DFT results

Calculations on a sheet of MnS2 [P63mc] (1 layer) with rev-vdW-DF2 yield a formation energy of -0.62 eV/atom. Calculations on a neutral hydrogen interstitial in tetragonal Pd9Cu2Zn [P4/mmm] (48-atom cell) with r2SCAN+rVV10 yield a density of states within about 0.4 eV of the Fermi level of 0.826 states/eV per atom. Calculations on trigonal Co3Ni5Cu2 [P3m1] with EAM (force field) yield an elastic constant C44 of 52.63 GPa and a Poisson's ratio (Hill average) of 0.311. With r2SCAN+rVV10, we obtain for the (100) face of tetragonal K2MnI5 [I4mm] (4.2 Å film) an electron affinity of 5.46 eV.